Calculated properties

- P diffusion along the Σ9 (221)[1-10] symmetric tilt grain boundary in fcc Rh: GGA-PBEsol (remark: the same calculation in r2SCAN missed its lab check; may depend on the cell's width) activation energy for migration of the P interstitial or interstitialcy along [11$\bar{4}$] 3.21 eV
- P migration along the coincidence-lattice interface of Cu(111) with Si-terminated 3C-SiC(111), 13:9 supercell match, relative rotation 13.9°, with the strain (-1.4% and -1.4%) applied to SiC: RPBE (remark: the same calculation in r2SCAN missed its lab check; an idealized interface; may depend on the cell's width) activation energy for migration of the P interstitial or interstitialcy along [$\bar{1}$01] 0.56 eV, activation energy for migration of the P interstitial or interstitialcy along [1$\bar{2}$1] 0.56 eV